Computed values

formula & space group & system & functional & remark & result \\
\hline
IrPt & No. 141 & (001) facet, 11.6 Å thick layer & HSE06 & - & density of states within about 0.2 eV of the Fermi energy 0.930 states/eV per atom \\
ThCr2Si2-type RbCo$_2$Se$_2$ & - & (100) facet, 7.6 Å thick layer & r2SCAN+rVV10 & - & density of states within about 0.2 eV of the Fermi energy 0.320 states/eV per atom; spin polarisation near the Fermi level -47.64 %; largest local magnetic moment (spin contribution) 2.147 μB \\
ordered Sc$_{0.6}$Ga$_{0.4}$N & - & slab model of the (001) surface, roughly 8 Å in thickness, a {110} face of the cubic parent, outermost nitrogen substituted with phosphorus & r²SCAN & - & density of states within about 0.2 eV of the Fermi energy 0.215 states/eV per atom \\
Au$_4$Cu$_4$Ge & No. 139 & (001) facet, 5.7 Å thick layer & rev-vdW-DF2 & doubtful & density of states within about 0.2 eV of the Fermi energy 0.222 states/eV per atom \\
Ti$_5$Ru & No. 123 & (110) facet, 4.3 Å thick layer & GGA-PBEsol & - & density of states within about 0.2 eV of the Fermi energy 1.286 states/eV per atom \\
CaSn2 & - & (10-10) film, about 12 Å thick, with Ga for the outermost Sn & LDA & doubtful & density of states within about 0.2 eV of the Fermi energy 0.392 states/eV per atom \\
Mg$_4$IrPtSi$_2$ & No. 187 & (11$\bar{2}$0) facet, 4.2 Å thick layer & GGA-PBEsol & - & density of states within about 0.2 eV of the Fermi energy 0.567 states/eV per atom \\
Ca3Co4Ga2 & C2/m & (010) surface, 4.1 Å film & HSE06 & - & density of states within about 0.2 eV of the Fermi energy 0.345 states/eV per atom; spin polarisation near the Fermi level 14.97 %; largest local magnetic moment (spin contribution) 2.008 μB \\
Sc4PS4 & I4/m & (110) surface, 11.5 Å film & r²SCAN & - & density of states within about 0.2 eV of the Fermi energy 0.272 states/eV per atom \\
Au$_4$CuGa & - & slab model of the (010) surface, ~11 Å thick ({001} of the parent tetragonal lattice), outermost Au replaced by Pt & GGA-PBEsol & - & density of states within about 0.2 eV of the Fermi energy 0.374 states/eV per atom \\
LaIrGe & P63/mmc & (11-20) surface, 6.4 Å film & r²SCAN & - & density of states within about 0.2 eV of the Fermi energy 0.979 states/eV per atom \\
WFePt$_2$ & No. 139 & - & MS-B86bl & - & density of states within about 0.2 eV of the Fermi energy 0.664 states/eV per atom; average electron speed at the Fermi level 3.393 10⁵ m/s; spin polarisation near the Fermi level -9.74 %; largest local magnetic moment (spin contribution) 2.375 μB \\
Sc2Ni2Si & Immm & (100) surface, 5.8 Å film & r2SCAN+rVV10 & - & density of states within about 0.2 eV of the Fermi energy 0.729 states/eV per atom \\
AuCu3-type YbSn$_3$ & - & (111) facet, 10.7 Å thick layer & HSE06 & - & density of states within about 0.2 eV of the Fermi energy 0.331 states/eV per atom \\
SrMgAgAl2 & Imm2 & (010) surface, 9.0 Å film & r²SCAN & doubtful & density of states within about 0.2 eV of the Fermi energy 0.594 states/eV per atom \\
La$_2$C$_2$O & No. 15 & (010) facet, 6.4 Å thick layer & HSE12s & - & density of states within about 0.2 eV of the Fermi energy 0.413 states/eV per atom \\
WCr & - & (001) film, about 13 Å thick ({110} on the underlying cubic axes) & r²SCAN & - & density of states within about 0.2 eV of the Fermi energy 0.729 states/eV per atom \\
Ti$_2$ZnGe$_3$ & No. 38 & (010) facet, 5.5 Å thick layer & AM05 & doubtful: the cells may differ in a second way, such as a distortion that only some of them made, so their differences needn't come from the stated change & density of states within about 0.2 eV of the Fermi energy 1.046 states/eV per atom \\
YScZnIn & No. 216 & (110) facet, 7.5 Å thick layer & r²SCAN & - & density of states within about 0.2 eV of the Fermi energy 0.942 states/eV per atom \\
half-Heusler CePtBi & - & (110) facet, 9.6 Å thick layer & LDA & - & density of states within about 0.2 eV of the Fermi energy 3.257 states/eV per atom; spin polarisation near the Fermi level 80.62 %; largest local magnetic moment (spin contribution) 0.799 μB \\
Ir$_2$Pt & No. 164 & (0001) facet, 13.4 Å thick layer & HISS & - & density of states within about 0.2 eV of the Fermi energy 0.963 states/eV per atom \\
AuSn3Sb & P21/c & (001) surface, 11.9 Å film & r2SCAN+rVV10 & doubtful & density of states within about 0.2 eV of the Fermi energy 0.478 states/eV per atom \\
BaIrIn$_2$ & No. 63 & (110) facet, 4.1 Å thick layer & r2SCAN+D3(BJ)-ATM & - & density of states within about 0.2 eV of the Fermi energy 0.456 states/eV per atom \\
BaPd$_2$Ga & No. 59 & (100) facet, 8.7 Å thick layer & r²SCAN & - & density of states within about 0.2 eV of the Fermi energy 0.391 states/eV per atom \\
Rh$_3$Sn$_4$ & - & slab model of the (100) surface, approx. thickness 12 Å, Cu instead of the outermost Rh & GGA-PBEsol & - & density of states within about 0.2 eV of the Fermi energy 0.605 states/eV per atom \\
Mg4YCu2 & R-3m & (10-11) surface, 4.1 Å film & HSE06 & - & density of states within about 0.2 eV of the Fermi energy 0.552 states/eV per atom \\
TiCoAl & Cmcm & (110) surface, 10.9 Å film & LDA & - & density of states within about 0.2 eV of the Fermi energy 0.959 states/eV per atom \\
Ta$_2$Mo$_3$ & No. 166 & (0001) facet, 13.9 Å thick layer & r2SCAN+SOC & - & density of states within about 0.2 eV of the Fermi energy 0.718 states/eV per atom \\
LaYInGa & P4mm & - & BLYP & - & density of states within about 0.2 eV of the Fermi energy 0.667 states/eV per atom; average electron speed at the Fermi level 3.455 10⁵ m/s \\
In5Sn2 & C2/m & (001) surface, 22.1 Å film & r²SCAN & doubtful & density of states within about 0.2 eV of the Fermi energy 0.457 states/eV per atom \\
Hf$_4$NbC$_2$N$_3$ & No. 8 & - & GGA-PBEsol & - & density of states within about 0.2 eV of the Fermi energy 0.289 states/eV per atom; Voigt–Reuss–Hill shear modulus 185.3 GPa; Hill-averaged Young's modulus 453.9 GPa; Poisson's ratio (Hill) 0.225; longitudinal wave speed c$_L$ in a polycrystal 6.449 km s⁻¹; polycrystalline transverse sound velocity 3.843 km s⁻¹ \\
PdNi$_5$ & No. 189 & - & v2-sregTM & - & density of states within about 0.2 eV of the Fermi energy 1.706 states/eV per atom; spin polarisation near the Fermi level -82.45 %; largest local magnetic moment (spin contribution) 0.710 μB \\